Formula	Space group	System	expt.	Method	Remark	Result
AgIO3	P63	-	-	PBE	-	ε(0) 8.8
ZrTiO4 (zirconium titanium oxide)	P2/c, monoclinic	(001) face, 10.2 Å film	-	rigid-ion Morse (force field)	-	γ_surf 1.44 J/m2
L12 Fe3Ni	-	(111) face, 8.0 Å film	-	vdW-DF	-	work function Φ 4.74 eV
MgGa3 intermetallic	P63/mmc, hexagonal	lead dopant on a magnesium site (Pb_Mg), 1 in 6	-	r2SCAN	doubtful	ΔE_sub 1.10 eV
Ti4AlC2As	P-6m2	neutral Al-on-As antisite, 32-atom cell, from the pure elements	-	r2SCAN	-	ΔE_f 1.20 eV
diamond cubic Si	Fd-3m, cubic	-	a = 5.431 Å (crystalline), density 2.33 g/cm³ (diamond type)	PBE	-	unit-cell parameter a 5.469 Å; ρ 2.281 g cm⁻³; mean distance to the closest neighbouring atom 2.368 Å; mean interatomic distance between silicon and its 4 nearest neighbouring atoms 2.368 Å
HgMg3S2Se2	P3m1, trigonal	-	-	r2SCAN	-	unit-cell parameter a 4.155 Å; c-axis length 13.50 Å; ρ 4.077 g cm⁻³; mean distance to the closest neighbouring atom 2.500 Å; separation of the closest pair of atoms 2.448 Å
Ge2STe	Cm, monoclinic	(010) face, 4.0 Å film	-	PBE	-	ionisation energy 4.98 eV
Li2TaNbO6 (lithium tantalum niobium oxide)	R3, rhombohedral	-	-	GW (G₀W₀@PBE)	-	calculated electronic band gap 5.05 eV
TiGeSi	F222, orthorhombic	(110) face, 8.4 Å film	-	optB88-vdW	-	electronic DOS in a window of about ±0.2 eV centered on the Fermi energy 0.573 states/eV per atom
Tl2ZnGeSe4	I-42m	(100) surface, 7.9 Å film	-	PBEsol	-	γ_surf 0.19 J/m2
MoReS4 (molybdenum rhenium sulfide)	-	neutral rhenium vacancy defect (Vac_Re) in a sheet, 36-atom cell	-	PBE	-	electronic DOS in a window of about ±0.4 eV centered on the Fermi energy 0.177 states/eV per atom